Computed values

When W (tungsten) is calculated with Ziman's formula (on r2SCAN's electron-phonon coupling, with PBEsol's spin-orbit correction), the temperature coefficient of the phonon-limited resistivity at 300 K (r2SCAN, with any spin-orbit correction) is 0.369 % per K. We ran Ziman's formula (on r2SCAN's electron-phonon coupling, with PBEsol's spin-orbit correction) on Hf2 Pd1 in I4/mmm, #139 and found that its temperature coefficient of the phonon-limited resistivity at 300 K (r2SCAN, with any spin-orbit correction) is 0.347 % per K. When InTe (indium monotelluride) in Fm-3m, #225 is calculated with Ziman's formula (on r2SCAN's electron-phonon coupling, with PBEsol's spin-orbit correction), the temperature coefficient of the phonon-limited resistivity at 300 K (r2SCAN, with any spin-orbit correction) is 0.340 % per K. When Pd1 Sb1 Se1 in P2_13, #198 is calculated with Ziman's formula (on r2SCAN's electron-phonon coupling, with PBEsol's spin-orbit correction), the temperature coefficient of the phonon-limited resistivity at 300 K (r2SCAN, with any spin-orbit correction) is 0.355 % per K. We ran Ziman's formula (on r2SCAN's electron-phonon coupling, with PBEsol's spin-orbit correction) on Ge1 Sb1 Zr1 in P4/nmm, #129 (spin-orbit: if heavy) and found that its temperature coefficient of the phonon-limited resistivity at 300 K (r2SCAN, with any spin-orbit correction) is 0.363 % per K. When titanium tin carbide MAX phase is calculated with Ziman's formula (on r2SCAN's electron-phonon coupling, with PBEsol's spin-orbit correction), the temperature coefficient of the phonon-limited resistivity at 300 K (r2SCAN, with any spin-orbit correction) is 0.419 % per K. We ran Ziman's formula (on r2SCAN's electron-phonon coupling, with PBEsol's spin-orbit correction) on C1 Sn1 Ti1 V1 in P-3m1, #164 and found that its temperature coefficient of the phonon-limited resistivity at 300 K (r2SCAN, with any spin-orbit correction) is 0.417 % per K. We ran Ziman's formula (on r2SCAN's electron-phonon coupling, with PBEsol's spin-orbit correction) on TaReSi in P-62m and found that its temperature coefficient of the phonon-limited resistivity at 300 K (r2SCAN, with any spin-orbit correction) is 0.358 % per K. We ran Ziman's formula (on r2SCAN's electron-phonon coupling, with PBEsol's spin-orbit correction) on Zr6PtSb2 in P-62m and found that its temperature coefficient of the phonon-limited resistivity at 300 K (r2SCAN, with any spin-orbit correction) is 0.356 % per K. When Hf2Mo2C3 in C2/m is calculated with Ziman's formula (on r2SCAN's electron-phonon coupling, with PBEsol's spin-orbit correction), the temperature coefficient of the phonon-limited resistivity at 300 K (r2SCAN, with any spin-orbit correction) is 0.427 % per K. When C40 tantalum digermanide is calculated with Ziman's formula (on r2SCAN's electron-phonon coupling, with PBEsol's spin-orbit correction), the temperature coefficient of the phonon-limited resistivity at 300 K (r2SCAN, with any spin-orbit correction) is 0.361 % per K. We ran Ziman's formula (on r2SCAN's electron-phonon coupling, with PBEsol's spin-orbit correction) on Be2 Pt1 in Fddd, #70 and found that its temperature coefficient of the phonon-limited resistivity at 300 K (r2SCAN, with any spin-orbit correction) is 0.447 % per K. We ran Ziman's formula (on r2SCAN's electron-phonon coupling, with PBEsol's spin-orbit correction) on V8Sn in I4/mmm and found that its temperature coefficient of the phonon-limited resistivity at 300 K (r2SCAN, with any spin-orbit correction) is 0.376 % per K. When Zr2SnSi3 in Pmmn is calculated with Ziman's formula (on r2SCAN's electron-phonon coupling, with PBEsol's spin-orbit correction), the temperature coefficient of the phonon-limited resistivity at 300 K (r2SCAN, with any spin-orbit correction) is 0.387 % per K. When ordered Hf0.75Zr2.25O in R32, #155 is calculated with Ziman's formula (on r2SCAN's electron-phonon coupling, with PBEsol's spin-orbit correction), the temperature coefficient of the phonon-limited resistivity at 300 K (r2SCAN, with any spin-orbit correction) is 0.369 % per K. We ran Ziman's formula (on r2SCAN's electron-phonon coupling, with PBEsol's spin-orbit correction) on TiWB2 in Pmc21 (spin-orbit: if heavy) and found that its temperature coefficient of the phonon-limited resistivity at 300 K (r2SCAN, with any spin-orbit correction) is 0.464 % per K. We ran Ziman's formula (on r2SCAN's electron-phonon coupling, with PBEsol's spin-orbit correction) on Au1 Cd1 Sn1 in F-43m, #216 and found that its temperature coefficient of the phonon-limited resistivity at 300 K (r2SCAN, with any spin-orbit correction) is 0.344 % per K. We ran Ziman's formula (on r2SCAN's electron-phonon coupling, with PBEsol's spin-orbit correction) on TiTa2Mo in F-43m (spin-orbit: if heavy) and found that its temperature coefficient of the phonon-limited resistivity at 300 K (r2SCAN, with any spin-orbit correction) is 0.354 % per K. We ran Ziman's formula (on r2SCAN's electron-phonon coupling, with PBEsol's spin-orbit correction) on Sn2 Y1 in Cmcm, #63 (spin-orbit: if heavy) and found that its temperature coefficient of the phonon-limited resistivity at 300 K (r2SCAN, with any spin-orbit correction) is 0.347 % per K. When Sb3 Sc4 Se1 in Cmmm, #65 is calculated with Ziman's formula (on r2SCAN's electron-phonon coupling, with PBEsol's spin-orbit correction), the temperature coefficient of the phonon-limited resistivity at 300 K (r2SCAN, with any spin-orbit correction) is 0.369 % per K. When PtAs in P-3m1 is calculated with Ziman's formula (on r2SCAN's electron-phonon coupling, with PBEsol's spin-orbit correction), the temperature coefficient of the phonon-limited resistivity at 300 K (r2SCAN, with any spin-orbit correction) is 0.357 % per K. We ran Ziman's formula (on r2SCAN's electron-phonon coupling, with PBEsol's spin-orbit correction) on Ru1 Sn2 in I4/mcm, #140 and found that its temperature coefficient of the phonon-limited resistivity at 300 K (r2SCAN, with any spin-orbit correction) is 0.347 % per K. When Hf1 Ir2 Zn1 in Fm-3m, #225 is calculated with Ziman's formula (on r2SCAN's electron-phonon coupling, with PBEsol's spin-orbit correction), the temperature coefficient of the phonon-limited resistivity at 300 K (r2SCAN, with any spin-orbit correction) is 0.352 % per K. When Li1 Mg1 Pt1 Sn1 in F-43m, #216 is calculated with Ziman's formula (on r2SCAN's electron-phonon coupling, with PBEsol's spin-orbit correction), the temperature coefficient of the phonon-limited resistivity at 300 K (r2SCAN, with any spin-orbit correction) is 0.359 % per K.